Calculated properties

r²SCAN on HSE06 geometries predicts that P_Si-O_C in 4H-SiC (4H phase, S = 1/2 center at the C h site and Si k site, net charge +2 e, local symmetry close to Cs) has a total carbon spin population of 0.26 electrons, a total oxygen spin population of 0.09 electrons, a total phosphorus spin population of 0.50 electrons and a total silicon spin population of 0.16 electrons.